Calculated properties

Q: What does LDA (VWN) give for rock-salt GaAs (Fm-3m) (on the lattice of GaP)?
A: The density of states within about 0.2 eV of the Fermi level is 0.486 states/eV per atom and the mean Fermi velocity is 10.09 10⁵ m/s.

Q: What does HSE12 give for Ag₄Co (Ibam)?
A: The density of states within about 0.2 eV of the Fermi level is 0.237 states/eV per atom, the spin polarisation near the Fermi level is 6.52 % and the largest spin moment on one atom is 2.260 μB.

Task: estimate the AM05 result for Sc₂AlCo₃ (R3̄m).
Answer: density of states within about 0.2 eV of the Fermi level 1.185 states/eV per atom

Task: estimate the GGA-PBEsol result for GaB4As3P2 (R3m).
Answer: density of states within about 0.2 eV of the Fermi level 0.133 states/eV per atom

Q: What does GAM give for Mn₄AlC₂As (P6̄m2) (non-spin-polarized)?
A: The density of states within about 0.2 eV of the Fermi level is 1.313 states/eV per atom and the energy relative to the ferromagnetic start is 467.2 meV per Mn atom.

Q: What does MS-B86bl give for iridium dioxide (IrO₂) (R3̄m)?
A: The density of states within about 0.2 eV of the Fermi level is 0.843 states/eV per atom and the mean Fermi velocity is 2.408 10⁵ m/s.

Q: What does r²SCAN give for LaFeCN (P4/nmm) (external pressure of 5 GPa)?
A: The density of states within about 0.2 eV of the Fermi level is 0.373 states/eV per atom.

Q: What does vdW-DF-C09 give for BaZn₂Bi₂ (P3̄m1)?
A: The density of states within about 0.2 eV of the Fermi level is 0.088 states/eV per atom.

Task: estimate the OFR2 result for Co₂AgGe₄ (R3̄m).
Answer: density of states within about 0.2 eV of the Fermi level 0.455 states/eV per atom

Q: What does GGA-PBEsol give for VNbWRu3 (P4mm) (-1.6% biaxial strain in the (001) plane)?
A: The density of states within about 0.2 eV of the Fermi level is 0.990 states/eV per atom, the energy relative to the unstrained cell is 6.360 meV/atom and the mean in-plane stress, positive in tension is -3.674 GPa.

Q: What does r²SCAN give for L12 VRh₃ (under biaxial strain of +2.4% in the (111) plane, other dimensions fixed)?
A: The density of states within about 0.2 eV of the Fermi level is 0.601 states/eV per atom, the mean Fermi velocity is 4.807 10⁵ m/s, the energy relative to the unstrained cell is 30.81 meV/atom and the mean in-plane stress, positive in tension is 14.38 GPa.

Q: What does r2SCAN-L give for Ba₂FePbO₆ (Fm3̄m) (remark: not the ground state)?
A: The density of states within about 0.2 eV of the Fermi level is 0.103 states/eV per atom, the spin polarisation near the Fermi level is -15.73 % and the largest spin moment on one atom is 2.649 μB.